DFT results

Crystal & Symmetry & Case & Functional & DOS within ~0.2 eV of E$_F$ [states/eV per atom] \\
\hline
orthorhombic MoNbSe$_3$Te & Pmn2$_1$ & two-dimensional (2D) nanosheet, 2 layers thick & MS-PBEl & 0.794 \\